Simulation summary

We ran HSE06+D3 on AlOCl (Pmmn) and found that its calculated Eg^dir is 7.75 eV, its ρ is 3.00 g/cm^3 and its energy relative to competing phases is 14 meV/atom. As measured, it has a density of 2.6 g/cm³ (powder, X-ray density, X-ray diffraction).